DFT results

HfPdAg in I4mm, +1% uniaxial strain along [110]
functional: HSE12s
calculated band gap: 0.00 eV

C4H10N2Se4 in P21/c, monoclinic
functional: TASK
N(E) within ~0.4 eV of EF: 0.115 states/eV per atom